According to DFT-PBEsol, neutral interstitial H in Mo2WHfSi8 [Cmmm, No. 65] (24-atom supercell) has an electronic DOS in a window of about ±0.4 eV centered on the Fermi energy of 0.215 states/eV per atom.

At the DFT-PBEsol level, a substitutional S impurity at the N site in GaHf3N2 [P63/mmc, No. 194] (1 out of 16) shows an electronic DOS in a window of about ±0.4 eV centered on the Fermi energy of 0.346 states/eV per atom.

At the DFT-r2SCAN level, a substitutional Cr impurity at the Ir site in tetragonal IrV (1 out of 16) shows an electronic DOS in a window of about ±0.4 eV centered on the Fermi energy of 0.912 states/eV per atom, a spin polarisation near the Fermi level of 9.07 %, a total magnetization of the cell of 4.512 μB and a maximum site-projected spin moment of 2.950 μB.

At the r2SCAN+SOC level, a neutral Ga vacancy (5-fold site) in BaGa3Al4 [P4/mmm] (32-atom cell) shows an electronic DOS in a window of about ±0.4 eV centered on the Fermi energy of 0.263 states/eV per atom.

According to HISS+SOC, In2RhS4 [Imma, No. 74] has an electronic DOS in a window of about ±0.4 eV centered on the Fermi energy of 0.226 states/eV per atom.

According to DFT-HSE06, TiHfN2 [P63/mmc, No. 194] has an electronic DOS in a window of about ±0.4 eV centered on the Fermi energy of 0.059 states/eV per atom.

At the MS0 level, a substitutional Zn impurity at the Ta site in TaB2 (tantalum diboride) [P-3m1, No. 164] (1 out of 18) shows an electronic DOS in a window of about ±0.4 eV centered on the Fermi energy of 0.299 states/eV per atom.

According to DFT-PBEsol, a substitutional Sc impurity at the Hf site in Zn2NbHf [P4/mmm, No. 123] (1 out of 8) has an electronic DOS in a window of about ±0.4 eV centered on the Fermi energy of 0.661 states/eV per atom.

At the GAM level, Al2LaCaSi2 [P-3m1, No. 164] (remark: doubtful: it relaxed to a cell whose proportions differ from the given one's by over 8%) shows an electronic DOS in a window of about ±0.4 eV centered on the Fermi energy of 0.497 states/eV per atom.

At the DFT-HSE06 level, a substitutional Bi impurity at the Mn site in Mn2LaSiN [Cmcm, No. 63] (1 out of 12) (remark: not the ground state) shows an electronic DOS in a window of about ±0.4 eV centered on the Fermi energy of 0.303 states/eV per atom, a spin polarisation near the Fermi level of 7.03 %, a total magnetization of the cell of 34.42 μB and a maximum site-projected spin moment of 3.429 μB.

At the MS-PBEl level, Hf substituting for Nb (site 1 of 5) in Nb5V3C3N5 [P3m1] (20% Hf) shows an electronic DOS in a window of about ±0.4 eV centered on the Fermi energy of 0.558 states/eV per atom.

At the DFT-r2SCAN level, CuNi4Y2As3 [P-4m2, No. 115] shows an electronic DOS in a window of about ±0.4 eV centered on the Fermi energy of 0.539 states/eV per atom.

At the DFT-r2SCAN level, a substitutional Ni impurity at the Mn site in GaZnMn2 [Fm-3m, No. 225] (1 out of 16) shows an electronic DOS in a window of about ±0.4 eV centered on the Fermi energy of 0.472 states/eV per atom, a spin polarisation near the Fermi level of -31.81 %, a total magnetization of the cell of 52.6 μB and a maximum site-projected spin moment of 3.749 μB.

According to DFT-PBEsol, a substitutional Ga impurity at the Al site in AlPt5Mg4 [P4/mmm, No. 123] (1 out of 4) has an electronic DOS in a window of about ±0.4 eV centered on the Fermi energy of 0.246 states/eV per atom.

According to DFT-r2SCAN, U2SbAsSe2 [P21/m, No. 11] has an electronic DOS in a window of about ±0.4 eV centered on the Fermi energy of 0.832 states/eV per atom, a spin polarisation near the Fermi level of 79.26 % and a maximum site-projected spin moment of 2.523 μB.

According to DFT-HSE06, a neutral Al antisite on the Cu site (next to 6 Al, 4 Cu and 2 Ni) in Al4Cu5Ni [Cm, No. 8] (30-atom supercell) has an electronic DOS in a window of about ±0.4 eV centered on the Fermi energy of 0.229 states/eV per atom.

At the DFT-HSE06 level, PdNi3N [C2/m] shows an electronic DOS in a window of about ±0.4 eV centered on the Fermi energy of 0.570 states/eV per atom.

At the r2SCAN+SOC level, SnCuTi2 [P4/mmm, No. 123] shows an electronic DOS in a window of about ±0.4 eV centered on the Fermi energy of 0.952 states/eV per atom.

At the HISS level, ZrNiSi2 [Cmcm] shows an electronic DOS in a window of about ±0.4 eV centered on the Fermi energy of 0.171 states/eV per atom.

At the r2SCAN+D3(BJ) level, a substitutional P impurity at the Se site (site 6 of 6) in TaSnTiSe6 [P3m1, No. 156] (1 out of 24) shows an electronic DOS in a window of about ±0.4 eV centered on the Fermi energy of 0.307 states/eV per atom.

At the DFT-HSE06 level, Nb substituting for Ti in ZrTiFe2 [P4/mmm] (1 in 8) shows an electronic DOS in a window of about ±0.4 eV centered on the Fermi energy of 0.201 states/eV per atom.

At the DFT-PBEsol level, a neutral Al vacancy in AlGaPt2Zr2 [P-6m2, No. 187] (36-atom supercell) shows an electronic DOS in a window of about ±0.4 eV centered on the Fermi energy of 0.619 states/eV per atom.

According to PBEsol+SOC, a substitutional W impurity at the Au site in β-AuTi3 (1 out of 8) has an electronic DOS in a window of about ±0.4 eV centered on the Fermi energy of 1.180 states/eV per atom.

At the r2SCAN+SOC level, a substitutional Na impurity at the Sr site (next to 3 Au and 4 Cu) in CuAuSr2 [P21/m, No. 11] (1 out of 16) shows an electronic DOS in a window of about ±0.4 eV centered on the Fermi energy of 0.498 states/eV per atom.

At the r2SCAN+D4 level, a neutral Ca vacancy in Ag2Ca [Imma, No. 74] (24-atom supercell) shows an electronic DOS in a window of about ±0.4 eV centered on the Fermi energy of 0.348 states/eV per atom.

At the DFT-HSE06 level, a neutral As vacancy (site 2 of 3) in Pd3ScCa2As4 [P-4m2, No. 115] (40-atom supercell) shows an electronic DOS in a window of about ±0.4 eV centered on the Fermi energy of 0.284 states/eV per atom.

According to DFT-PBEsol, a substitutional Pb impurity at the As site in Pd4ScAs2 [P42/mnm, No. 136] (1 out of 8) has an electronic DOS in a window of about ±0.4 eV centered on the Fermi energy of 0.576 states/eV per atom.

According to DFT-r2SCAN, a substitutional Ni impurity at the Co site (13-fold site) in Co2Ti3 [P4/mmm, No. 123] (1 out of 16) has an electronic DOS in a window of about ±0.4 eV centered on the Fermi energy of 0.810 states/eV per atom, a spin polarisation near the Fermi level of 31.12 % and a maximum site-projected spin moment of 1.387 μB.

According to DFT (LDA), Cd substituting for Ga in rock-salt GaTe [Fm-3m] (1 in 16) has an electronic DOS in a window of about ±0.4 eV centered on the Fermi energy of 0.380 states/eV per atom.

According to DFT (LDA), NbTaZr2Ge2 [Immm, No. 71] has an electronic DOS in a window of about ±0.4 eV centered on the Fermi energy of 0.523 states/eV per atom.

According to r2SCAN+SOC, Ag substituting for Cu (site 1 of 2) in PtCu6Zn [P-6m2] (1 in 18) has an electronic DOS in a window of about ±0.4 eV centered on the Fermi energy of 0.335 states/eV per atom.

According to DFT-HSE06, a neutral Pt vacancy in BaPtGa3 [I4mm] (25-atom cell) has an electronic DOS in a window of about ±0.4 eV centered on the Fermi energy of 0.390 states/eV per atom.